Computed values

Crystal; System; Functional; Remark; Change in enthalpy on reaction, ΔH, at 298 K [eV]
reaction Ta(CH3)3Cl2(g) + Si2Cl6(g) + 11/2 H2(g) → TaSi2(s) + 3 CH4(g) + 8 HCl(g); -; ωB97M(2) with measured sublimation enthalpies and rev-vdW-DF2's formation energy of the solid; the same calculation in ωB97M-V missed its lab check; 1.99
reaction Pt(CH3)3Cp(g) + SiH3CH3(g) → PtSi(s) + CpH(g) + 2 C2H4(g) + 3 H2(g); -; ωB97M-V with measured sublimation enthalpies and rev-vdW-DF2's formation energy of the solid; this method missed its lab check; -1.07
the reaction Ru(CH2CHCHCH2)(PhEt)(g) → Ru(s) + PhEt(g) + CH2CHCHCH2(g); PhEt: ethylbenzene; ωB97M(2) with measured sublimation enthalpies; the same calculation in ωB97M-V missed its lab check; -0.17
reaction Ir(MeCp)(cod)(g) + 14 NH3(g) → Ir(s) + 14 HCN(g) + 47/2 H2(g); cod: 1,5-cyclooctadiene; ωB97M-V with measured sublimation enthalpies; this method missed its lab check; 25.89
reaction TaCp(CO)4(g) + 3/2 [AlI3]2(g) + 5 H2(g) → Al3Ta(s) + CpH(g) + 4 CO(g) + 9 HI(g); -; ωB97M(2) with measured sublimation enthalpies and rev-vdW-DF2's formation energy of the solid; the same calculation in ωB97M-V missed its lab check; 11.97
reaction 13/4 [AlCl3]2(g) + TiI4(g) + 13/2 H2(g) → Al3Ti(s) + 13/4 AlCl2I(g) + 1/4 AlI3(g) + 13 HCl(g); -; ωB97M-V with measured sublimation enthalpies and rev-vdW-DF2's formation energy of the solid; this method missed its lab check; 15.79
reaction Rh(CH2CHCH2)(CO)2(g) + 1/4 N2H4(g) → Rh(s) + CH3CHCH2(g) + 2 CO(g) + 1/4 N2(g); -; ωB97M-V with measured sublimation enthalpies; this method missed its lab check; -0.66
reaction 3 Mo(CO)6(g) + 2 SiH2I2(g) → Mo3Si(s) + SiI4(g) + 18 CO(g) + 2 H2(g); -; ωB97M-V with measured sublimation enthalpies and rev-vdW-DF2's formation energy of the solid; this method missed its lab check; 5.13
reaction 2 MoOF4(g) + 3/4 Si2H6(g) → Mo(s) + MoO2F2(g) + 3/2 SiF4(g) + 9/4 H2(g); -; ωB97M(2) with measured sublimation enthalpies; the same calculation in ωB97M-V missed its lab check; -7.50
the reaction 4 Al(CH3CH(CH2)CH3)3(g) + 1/2 [RhCl3]2(g) → RhAl(s) + 3 Al(CH3CH(CH2)CH3)2Cl(g) + 6 CH3C(CH2)CH3(g) + 3 H2(g); -; ωB97M(2) with measured sublimation enthalpies and rev-vdW-DF2's formation energy of the solid; the same calculation in ωB97M-V missed its lab check; -3.98
reaction Co(CH2CHCH2)(CO)3(g) + 2 SiH4(g) → CoSi2(s) + 3/2 C2H2(g) + 3 CO(g) + 5 H2(g); -; ωB97M-V with measured sublimation enthalpies and rev-vdW-DF2's formation energy of the solid; this method missed its lab check; 1.38
reaction Ni(EtCp)2(g) + 2 SiH3CH3(g) → NiSi2(s) + 2 cyclo[C(CCH2)CHCHCHCH](g) + 6 H2(g) + 2 CH3(g); -; ωB97M(2) with measured sublimation enthalpies and rev-vdW-DF2's formation energy of the solid; the same calculation in ωB97M-V missed its lab check; 9.06